Simulation summary

## chlorine at the symmetric [001] tilt boundary Σ13 (510) of bcc molybdenum, 1.32 solute atoms per nm²
PBEsol results
remark: the same calculation in r2SCAN missed its lab check
lowest segregation energy E_seg,min with respect to the most stable solute site in bulk Mo (negative if bound): -2.24 eV